According to DFT (r2SCAN), Lu2ZrF10 (Pmma) has a density of 4.45 g/cm³ and a cohesive energy of 5.98 eV/atom.
At the r2SCAN+rVV10 level, NaCl-type MgSe shows a density of 4.23 g/cm³, an energy above competing phases of -720 meV/atom and a cohesive energy of 3.73 eV/atom. Measurements on it find a density of 4.2 g/cm³ (rock salt). Measurements on MgSe (phase not stated) find a cohesive energy of 662 kJ/mol (heats of formation).
At the DFT (r2SCAN) level, tetragonal FeLaAsO shows a density of 6.48 g/cm³, an energy above competing phases of -93 meV/atom and a cohesive energy of 5.59 eV/atom.
According to r2SCAN+rVV10, AlSiS3 (C2/m) has a density of 2.60 g/cm³, an energy above competing phases of 39 meV/atom and a cohesive energy of 4.49 eV/atom.
At the r2SCAN+rVV10 level, Sn$_{2}$GaBr$_{5}$ (Pbcn) shows a density of 4.92 g/cm³, an energy above competing phases of 42 meV/atom and a cohesive energy of 2.91 eV/atom.
According to r2SCAN+rVV10, NaSeH (R3m) has a density of 3.04 g/cm³, an energy above competing phases of -44 meV/atom and a cohesive energy of 2.77 eV/atom.
At the DFT (r2SCAN) level, KNa(N3)2 (I422) shows a density of 2.08 g/cm³, an energy above competing phases of 32 meV/atom and a cohesive energy of 3.96 eV/atom.
At the DFT (r2SCAN) level, hexagonal Y2O2S (P-3m1) shows a density of 4.89 g/cm³, an energy above competing phases of -105 meV/atom and a cohesive energy of 6.89 eV/atom. Measurements on Y2O2S (P-3m1) find a density of 4.86 g/cm³.